Computed values

Within r2SCAN, silver copper gallium oxide (AgCu3Ga6O9) (space group P21/m, No. 11) (wavelength: 633, thickness: 10) is found to have a plasma energy (minimum over polarisation directions) of 0.22 eV, a ratio of the second-largest to the largest principal plasma energy of 0.94, a photon-energy span of the optically clear window above the lowest-lying plasmon mode of 0.00 eV, a reflectivity at 633 nm of 39 %, a localised surface plasmon Q factor (−ε_1/ε_2) for 633 nm light of 0.66 and a CIE L* of 51. HfI (space group P4/nmm) was studied in r2SCAN, where its plasma energy (minimum over polarisation directions) equals 0.29 eV, its total solar absorptance of a smooth, flat surface equals 64 %, its localised surface plasmon Q factor (−ε_1/ε_2) for 633 nm light equals 0.00, its reflectivity at 633 nm equals 28 % and its visible light transmittance of a film 10 nm thick equals 51 %. Within r2SCAN+rVV10, CrB-type HfAl (space group Cmcm) (wavelength: 633, thickness: 10) is found to have a plasma energy (minimum over polarisation directions) of 3.56 eV, a reflectivity at 633 nm of 49 %, a localised surface plasmon Q factor (−ε_1/ε_2) for 633 nm light of 0.00, a CIE L* of 75, a red–green coordinate a* of 0.00 and a CIE 1976 colour parameter b* of 2. Within r2SCAN+rVV10, Y8Ru4N3 (space group P4/mmm) (wavelength: 633, thickness: 10) is found to have a plasma energy (minimum over polarisation directions) of 1.03 eV, a ratio of the second-largest to the largest principal plasma energy of 1, a reflectivity at 633 nm of 43 %, a localised surface plasmon Q factor (−ε_1/ε_2) for 633 nm light of 0.01, a CIE L* of 68 and a red–green coordinate a* of 4. Within r2SCAN, UIr2B2C (space group I4/mmm) (wavelength: 633, thickness: 10) is found to have a plasma energy (minimum over polarisation directions) of 3.64 eV, a reflectivity at 633 nm of 49 %, a localised surface plasmon Q factor (−ε_1/ε_2) for 633 nm light of 0.00, a CIE L* of 76, a red–green coordinate a* of 0.00 and a CIE 1976 colour parameter b* of -4. Sc2NCl2 (space group P-3m1) was studied in r2SCAN+rVV10, where its plasma energy (minimum over polarisation directions) equals 0.54 eV, its total solar absorptance of a smooth, flat surface equals 63 %, its localised surface plasmon Q factor (−ε_1/ε_2) for 633 nm light equals 0.00 and its reflectivity at 633 nm equals 17 %. Within PBEsol, CaCdPb2 intermetallic (space group P4/mmm, No. 123) (wavelength: 633, thickness: 10) is found to have a plasma energy (minimum over polarisation directions) of 5.50 eV, a reflectivity at 633 nm of 66 %, a localised surface plasmon Q factor (−ε_1/ε_2) for 633 nm light of 0.75, a CIE L* of 85, a red–green coordinate a* of 0.00 and a CIE 1976 colour parameter b* of 1. Within r2SCAN, PtAu2Al6 (space group I4/mmm) is found to have a plasma energy (minimum over polarisation directions) of 7.49 eV, a total solar absorptance of a smooth, flat surface of 23 %, a localised surface plasmon Q factor (−ε_1/ε_2) for 633 nm light of 4.04, a reflectivity at 633 nm of 88 %, a visible light transmittance of a film 10 nm thick of 70 % and a reflectance contrast between polarisations at 633 nm of 1 points. Within PBE, MgAuAl intermetallic (space group Pnma, No. 62) (wavelength: 300, thickness: 10) is found to have a plasma energy (minimum over polarisation directions) of 5.39 eV. Li2MgBi intermetallic (space group Fm-3m, No. 225) was studied in r2SCAN+rVV10, where its plasma energy (minimum over polarisation directions) equals 6.02 eV, its total solar absorptance of a smooth, flat surface equals 44 %, its localised surface plasmon Q factor (−ε_1/ε_2) for 800 nm light equals 0.00 and its ratio of the second-largest to the largest principal plasma energy equals 1. Within PBEsol, BaPd2Al2 intermetallic (space group I4/mmm, No. 139) (wavelength: 633, thickness: 10) is found to have a plasma energy (minimum over polarisation directions) of 4.88 eV, a ratio of the second-largest to the largest principal plasma energy of 1, a reflectivity at 633 nm of 74 %, a localised surface plasmon Q factor (−ε_1/ε_2) for 633 nm light of 1.37, a CIE L* of 84 and a red–green coordinate a* of -3. SrPd2Cd2 (space group I4/mmm) (wavelength: 633, thickness: 10) was studied in r2SCAN, where its plasma energy (minimum over polarisation directions) equals 4.34 eV, its reflectivity at 633 nm equals 65 %, its localised surface plasmon Q factor (−ε_1/ε_2) for 633 nm light equals 0.80, its CIE L* equals 82, its red–green coordinate a* equals 1 and its CIE 1976 colour parameter b* equals 8. Nb2SeS3 (space group P-3m1) (wavelength: 633, thickness: 200) was studied in PBEsol, where its plasma energy (minimum over polarisation directions) equals 2.47 eV, its ratio of the second-largest to the largest principal plasma energy equals 1, its reflectivity at 633 nm equals 42 %, its localised surface plasmon Q factor (−ε_1/ε_2) for 633 nm light equals 0.00, its CIE L* equals 65 and its red–green coordinate a* equals 7. strontium iridium arsenide (SrIr2As2) (space group I4/mmm, No. 139) (wavelength: 633, thickness: 10) was studied in r2SCAN, where its plasma energy (minimum over polarisation directions) equals 4.14 eV, its ratio of the second-largest to the largest principal plasma energy equals 0.86, its reflectivity at 633 nm equals 45 %, its localised surface plasmon Q factor (−ε_1/ε_2) for 633 nm light equals 0.00, its CIE L* equals 69 and its red–green coordinate a* equals 5. Sr3RhSi (space group P4/nmm) (wavelength: 633, thickness: 10) was studied in PBEsol, where its plasma energy (minimum over polarisation directions) equals 1.51 eV, its ratio of the second-largest to the largest principal plasma energy equals 1, its reflectivity at 633 nm equals 61 %, its localised surface plasmon Q factor (−ε_1/ε_2) for 633 nm light equals 0.72, its CIE L* equals 79 and its red–green coordinate a* equals 0.00. Within r2SCAN+rVV10, KSrCu2P2 (space group P-3m1) is found to have a plasma energy (minimum over polarisation directions) of 0.09 eV, a total solar absorptance of a smooth, flat surface of 58 %, a localised surface plasmon Q factor (−ε_1/ε_2) for 633 nm light of 0.00 and a reflectivity at 633 nm of 27 %. Within r2SCAN, lithium copper sulfide (LiCu3S8) (space group C2/m, No. 12) is found to have a plasma energy (minimum over polarisation directions) of 2.74 eV, a total solar absorptance of a smooth, flat surface of 47 %, a localised surface plasmon Q factor (−ε_1/ε_2) for 633 nm light of 0.88, a reflectivity at 633 nm of 44 %, a visible light transmittance of a film 10 nm thick of 86 % and a reflectance contrast between polarisations at 633 nm of 47 points. Within r2SCAN, potassium barium bismuth oxide (KBa3Bi4O12) (space group Pmm2, No. 25) is found to have a plasma energy (minimum over polarisation directions) of 3.56 eV, a total solar absorptance of a smooth, flat surface of 54 %, a localised surface plasmon Q factor (−ε_1/ε_2) for 633 nm light of 0.00, a reflectivity at 633 nm of 2 %, a visible light transmittance of a film 10 nm thick of 89 % and a reflectance contrast between polarisations at 633 nm of 0 points. Within PBEsol, hafnium cobalt boride (HfCo3B2) (space group P6/mmm, No. 191) (wavelength: 633, thickness: 10) is found to have a plasma energy (minimum over polarisation directions) of 2.75 eV, a ratio of the second-largest to the largest principal plasma energy of 0.41, a reflectivity at 633 nm of 59 %, a localised surface plasmon Q factor (−ε_1/ε_2) for 633 nm light of 0.25, a CIE L* of 80 and a red–green coordinate a* of -1. Within PBEsol, ScPtSn intermetallic (space group F-43m, No. 216) (wavelength: 633, thickness: 10) is found to have a plasma energy (minimum over polarisation directions) of 4.15 eV, a ratio of the second-largest to the largest principal plasma energy of 1, a reflectivity at 633 nm of 41 %, a localised surface plasmon Q factor (−ε_1/ε_2) for 633 nm light of 0.00, a CIE L* of 75 and a red–green coordinate a* of -6. Within PBEsol, Li2Cd2Zn intermetallic (space group R-3m, No. 166) (wavelength: 250, thickness: 10) is found to have a plasma energy (minimum over polarisation directions) of 6.25 eV, a ratio of the second-largest to the largest principal plasma energy of 1, a reflectivity at 250 nm of 73 %, a localised surface plasmon Q factor (−ε_1/ε_2) for 250 nm light of 2.20, a CIE L* of 81 and a red–green coordinate a* of 3. Within r2SCAN, Sr2Bi2IBr (space group P4/nmm, No. 129) is found to have a plasma energy (minimum over polarisation directions) of 0.37 eV, a total solar absorptance of a smooth, flat surface of 40 %, a localised surface plasmon Q factor (−ε_1/ε_2) for 633 nm light of 0.92, a reflectivity at 633 nm of 69 % and a visible light transmittance of a film 10 nm thick of 85 %. SrBi intermetallic (space group Cmcm, No. 63) was studied in r2SCAN, where its plasma energy (minimum over polarisation directions) equals 2.42 eV, its total solar absorptance of a smooth, flat surface equals 57 %, its localised surface plasmon Q factor (−ε_1/ε_2) for 555 nm light equals 0.00, its reflectivity at 555 nm equals 40 %, its visible light transmittance of a film 10 nm thick equals 38 % and its reflectance contrast between polarisations at 555 nm equals 16 points. Within r2SCAN, thallium silver sulfide (TlAg2S2) (space group I4/mmm, No. 139) is found to have a plasma energy (minimum over polarisation directions) of 2.64 eV, a total solar absorptance of a smooth, flat surface of 68 % and a visible light transmittance of a film 200 nm thick of 11 %.